{"compound": "SnTe2S6", "space_group": "No. 147", "method": "r²SCAN+rVV10", "formation energy [eV/atom]": -0.14}
{"compound": "KNaO", "space_group": "No. 98", "method": "r²SCAN", "formation energy [eV/atom]": -0.99}
{"compound": "CeBe2C2", "space_group": "No. 70", "method": "GGA-PBE", "formation energy [eV/atom]": -0.14}
{"compound": "YPdTl", "space_group": "No. 189", "method": "r²SCAN", "formation energy [eV/atom]": -0.73}
{"compound": "CeRu3B2", "space_group": "No. 191", "method": "GGA-PBE", "formation energy [eV/atom]": -0.49}
{"compound": "NaAgLuF5", "space_group": "Pmc21", "method": "r²SCAN", "formation energy [eV/atom]": -3.19}
{"compound": "Lu2O2(SO3)", "space_group": "P-1", "method": "r²SCAN", "formation energy [eV/atom]": -2.94}
{"compound": "SrFe2O4", "space_group": "Pmna", "method": "r²SCAN+U", "formation energy [eV/atom]": -2.07}